r²SCAN gives Pd3Bi2Se2 [C2/m] (+1.5% uniaxial strain along [001], other dimensions held) a N(E) within ~0.4 eV of EF of 0.309 states/eV per atom, an E_strain of 1.305 meV per atom and a uniaxial stress (+ tensile, − compressive) of 1.270 GPa.

r²SCAN predicts that trigonal Ni2Au3CuSn6 [P-31m, No. 162] (+1% (0001) biaxial strain) (remark: doubtful: the average over energy may be far from the value at the Fermi level itself, and can even change the other way) has a N(E) within ~0.4 eV of EF of 0.400 states/eV per atom.